Simulation summary

Crystal, Symmetry, Functional, Result
La2I5Cl, "Pm, monoclinic", r2SCAN+rVV10, mean Bader charge (La) 1.92 e; mean Bader charge (I) -0.62 e; mean Bader charge (Cl) -0.75 e
C12H10BiI3N2, "P-1, triclinic", r2SCAN+rVV10, elastic constant (C45) -1.5 GPa; elastic constant (C46) 0.2 GPa; elastic constant (C56) 0.1 GPa
K3AgS2O8, "P-3m1, trigonal", r2SCAN, mean Bader basin volume (K) 18.8 Å³; mean Bader basin volume (Ag) 18.1 Å³; mean Bader basin volume (S) 3.5 Å³; mean Bader basin volume (O) 15.9 Å³
Na4Se3S, P3m1, r2SCAN, energy of formation -0.99 eV/atom
SnZnAsP, "I2_12_12_1, orthorhombic", r2SCAN, gap slope with pressure 74.5 meV/GPa; calculated gap slope with log volume -5.05 eV; calculated least direct gap slope with log volume -5.05 eV; hydrostatic bulk modulus 67.8 GPa
PbFe2P4O14, "P-1, triclinic", HSE06, calculated band gap 3.73 eV
Pt2Ti2Sr, "I4/mmm, tetragonal", r2SCAN, elastic constant (C11) 186 GPa; elastic constant (C12) 79.6 GPa; elastic constant (C13) 81.7 GPa; elastic constant (C33) 138 GPa; elastic constant (C44) 40.6 GPa; elastic constant (C66) 51.2 GPa
Ru3ErBa4O12, "Cm, monoclinic", r2SCAN shifted to the HSE06 gap, refractive index at 589 nm (along b) 2.54; refractive index at 589 nm (along a) 2.74; refractive index at 589 nm (perpendicular to the ab plane) 4.59
Hf2CuAl3, Cm, r2SCAN, energy of formation -0.45 eV/atom
BaMg2PtSi, I4mm, r2SCAN, mean Bader charge (Ba) 1.24 e; mean Bader charge (Mg) 1.48 e; mean Bader charge (Pt) -2.40 e; mean Bader charge (Si) -1.80 e
Y3Mg3Rh2Au, P-62m, r2SCAN, reflectance (450 nm) 59 %; reflectance (550 nm) 61 %; reflectance (633 nm) 56 %; reflectance (650 nm) 54 %
Sn3In3La2, "Pmmm, orthorhombic", r2SCAN, interband ε2 (3 eV) 11; interband ε2 (5 eV) 7.1
Ag2YF6, "Immm, orthorhombic", r2SCAN, calculated band gap 0.00 eV
Tl5I5Br, C2/m, r2SCAN+rVV10, states at the Fermi level 0.37 per eV per atom
BiSO4F, "C2/m, monoclinic", r2SCAN, electron mass (along b) 0.37 m_e; electron mass (at 7° from c) 0.75 m_e; electron mass (at 7° from the normal to the bc plane) 2.0 m_e
Bi2Ag2CaBa, "P-3m1, trigonal", r2SCAN+rVV10, quadrupole coupling size (Ca) 0.461 MHz; highest NQR line (Ca) 0.099 MHz; field gradient Vzz (Ag) 10.0 ×10²¹ V/m²; field gradient's asymmetry (Ag) 0.00; field gradient Vzz (Bi) -23.5 ×10²¹ V/m²; field gradient's asymmetry (Bi) 0.00
MoTa2Ti2, "C2/m, monoclinic", r2SCAN, interband ε2 (0.5 eV) 101; interband ε2 (0.75 eV) 66; interband ε2 (1 eV) 42; interband ε2 (1.25 eV) 30; interband ε2 (1.5 eV) 28; interband ε2 (2 eV) 19
Mn4YGe6, "I-42m, tetragonal", r2SCAN, energy of formation -0.13 eV/atom
BaHfV2O8, P-3m1, r2SCAN shifted to the HSE06 gap, refractive index at long wavelengths 1.92; electronic permittivity 3.68; refractive index at 589 nm 1.97; birefringence at long wavelengths 0.065; birefringence at 589 nm 0.065; Abbe number 26
AuPt3Hf2, "P4mm, tetragonal", r2SCAN, interband ε2 (0.5 eV) 20; interband ε2 (0.75 eV) 11; interband ε2 (1 eV) 13; interband ε2 (1.25 eV) 15; interband ε2 (1.5 eV) 12; interband ε2 (2 eV) 7.2
CrF5, "P2_12_12_1, orthorhombic", r2SCAN+U+rVV10, electron density of states mass 25 m_e; effective density of conduction states at 300 K 3.2e+21 per cm³; distance to the next conduction band of its spin 0.00 eV; hole mass 25 m_e; hole density of states mass 20 m_e; effective density of valence states at 300 K 2.2e+21 per cm³
Sn2PdRhSr, "P4/nmm, tetragonal", r2SCAN, colour CIELAB (L*) 81; colour CIELAB (a*) -2; colour CIELAB (b*) 19; colour CIELAB (C*) 19
VMoP, Pnma, r2SCAN, permittivity at 633 nm (ε1) -5.6; permittivity at 633 nm (ε2) 32
KLi2AcAs2, P-3m1, r2SCAN+rVV10, "band centre from the valence band top (filled shells, As 4s) -9.21 eV; electrons per atom (filled shells, As 4p) 4.4; band centre from the valence band top (filled shells, As 4p) -1.19 eV"
CrCm2O6, "C2/c, monoclinic", r2SCAN, volume 13.2 Å³/atom
Zn2Ag4Y3, "Amm2, orthorhombic", r2SCAN, field gradient Vzz (Zn) -0.89 ×10²¹ V/m²; field gradient's asymmetry (Zn) 0.13; quadrupole coupling size (Zn) 2.62 MHz; highest NQR line (Zn) 0.783 MHz
Pt6Ti5Mg, "Immm, orthorhombic", r2SCAN, resistivity times mean free path along worst axis 26.2 ×10⁻¹⁶ Ω m²
CuPd6Co, "P4/mmm, tetragonal", r2SCAN, field gradient Vzz (Co) -3.04 ×10²¹ V/m²; field gradient's asymmetry (Co) 0.00; quadrupole coupling size (Co) 30.9 MHz; highest NQR line (Co) 6.62 MHz; field gradient Vzz (Cu) -0.03 ×10²¹ V/m²
RhSc2Si3, "Cm, monoclinic", r2SCAN, plasma frequency 3.55 eV; rms Fermi velocity 3.66 ×10⁵ m/s; resistivity times mean free path 15.7 ×10⁻¹⁶ Ω m²; lowest plasma frequency 3.12 eV; highest plasma frequency 3.96 eV; resistivity times mean free path along best axis 12.5 ×10⁻¹⁶ Ω m²
SmRbTe2, "R-3m, rhombohedral", r2SCAN+rVV10, mean electron mass 0.49 m_e
PaCs2OI5, "I4mm, tetragonal", r2SCAN+rVV10, mean Bader charge (Cs) 0.85 e; mean Bader charge (Pa) 2.42 e; mean Bader charge (O) -1.04 e; mean Bader charge (I) -0.62 e
SnGe2As3, "C2/m, monoclinic", r2SCAN+rVV10 shifted to the HSE06 gap, refractive index at long wavelengths 3.81; electronic permittivity 14.5; refractive index at 589 nm 4.42; birefringence at long wavelengths 0.215; birefringence at 589 nm 0.558; onset of direct absorption at 1 per μm 0.94 eV